adsorbed AsH3 on amorphous SiO2 at an OH coverage of 4.1 groups per nm², associative (non-dissociative) adsorption at 0.69 nm⁻²; r²SCAN+rVV10 (remark: this method missed its lab check; one small patch, and a learned potential made the glass; the surface is metastable, as it has a lower form); E_ads (negative for stable adsorption) -0.42 eV